Computed values

At the r²SCAN level, V$_{6}$W$_{5}$Al [Cmmm] shows a CIELAB lightness L* of 80, a CIE a* of 2, a colour coordinate b* of 4 and a C*$_{ab}$ of 4. At the HSE06 level, C$_{16}$H$_{18}$RuS$_{2}$ [P-1] shows a computed smallest direct gap of 2.94 eV and a computed energy gap including spin-orbit interaction of 2.91 eV.